First-principles data

hybrid DFT (HSE06) predicts that a neutral La monovacancy in La₂AgCu₄Ge₃ (P4̄m2) (30 atoms per supercell, pure elements as reference) (remark: doubtful: it includes the strain energy of another functional's geometry) has a defect formation enthalpy ΔHf of 4.69 eV.
DFT (LDA) predicts that Cs₄RuO₄ (010) (C2/m) (9.9 Å thin film) has a conduction band minimum below the vacuum level of 2.38 eV.
r2SCAN+SOC predicts that C at the N position (site 2 of 2) in TaWN (P31m) (substituted fraction x = 1/9) has a DOS near EF (about ±0.4 eV) of 0.440 states/eV per atom.
r2SCAN+SOC gives Ge at the Sb position in Ba₂Mg₄Sn₃Sb (P4̄m2) (substituted fraction x = 1/4) (remark: doubtful) a DOS near EF (about ±0.4 eV) of 0.232 states/eV per atom.
sX-LDA predicts that a neutral Mg antisite on the Cu site in MgYNiCu (F4̄3m) (supercell of 32 atoms) has a DOS near EF (about ±0.4 eV) of 0.571 states/eV per atom.
DFT (LDA) gives CsInBr₃ (001) (P1̄) (8.7 Å thin film) an ionization energy of 5.93 eV.
PET-OMAD-S (machine-learned potential) predicts that W₂Pt₃Pd (Pmm2) has a lowest zone-center optical phonon frequency (negative if imaginary) of 74.57 1/cm.
DFT (r2SCAN) predicts that Au₇Ag₂In₂ (C2/m) has a volume per atom of 19.3 Å3/atom.
DFT (r2SCAN) predicts that Al at the Ga position in In₂GaAs₂Sb (P3̄m1) (substituted fraction x = 1/4) has a DOS near EF (about ±0.4 eV) of 0.427 states/eV per atom.
hybrid DFT (HSE06) gives Se at the Te position in NaAu₃TiTe₄ (P4̄3m) (Se doping level: 25%) an a-axis length of 6.396 Å, an average distance from the impurity site to the 5 nearest atoms of 2.630 Å and a volume change per atom of -4.936 %.
DFT (r2SCAN) predicts that the (10-10) surface of WTiC2 (P31m) (14.8 Å film) has a DOS near EF (about ±0.2 eV) of 0.391 states/eV per atom.
DFT (r2SCAN) gives a neutral Co-on-Sc antisite in ScZrCoGe2 (C2/m) (30-atom cell, from the pure elements) a defect formation enthalpy ΔHf of 2.95 eV.
DFT (r2SCAN) gives Zn₅S₂SeTe₂ (I4̄m2) a formation energy from the elements of -0.75 eV per atom.
WC predicts that the (100) surface of RbCaCl₃ (rubidium calcium chloride) (P4/mbm) (11.1 Å thin film) has a conduction band minimum below the vacuum level of 1.62 eV.
DFT (PBEsol) predicts that the (100) surface of BaPtGe3 (I4mm) (6.8 Å film) has a workfunction of 3.73 eV.
r2SCAN+D3(BJ) gives In at the Sn position (site 2 of 4) in Sn₄GeS₄Se₆ (P3m1) (substituted fraction x = 1/12) an energy of substitution of 0.36 eV.